Simulation summary

Compound  Symmetry  Case  Method  Result
AgCuSn  -  slab model of the (001) surface, approx. thickness 13 Å, In instead of the outermost Sn  DFT-PBEsol  mean NN distance 2.684 angstrom; thickness excluding van der Waals radii 9.895 angstrom; minimum distance d_min from a substitution site to any atom in the rest of the slab 2.750 angstrom
In5GaSe6  Cm  ultrathin sheet, 2L  r2SCAN+D3(BJ)  mean NN distance 2.593 angstrom; thickness excluding van der Waals radii 13.82 angstrom; average interlayer distance d 8.404 angstrom
LaLuO3 (lanthanum lutetium oxide)  -  slab model of the (11-20) surface, thickness: approx. 8 Å, indexing: ordered cell, substitution: Y for outermost La  DFT-PBE  mean NN distance 2.156 angstrom; thickness excluding van der Waals radii 5.863 angstrom; minimum distance d_min from a substitution site to any atom in the rest of the slab 2.124 angstrom
MnFeP2Te6  -  ultrathin sheet  DFT-PBE  mean NN distance 2.510 angstrom; thickness excluding van der Waals radii 3.128 angstrom; unit cell dimension a 6.789 angstrom; Fe–neighbour distance averaged over the 6 closest atoms 2.566 angstrom; Mn–neighbour distance averaged over the 6 closest atoms 2.697 angstrom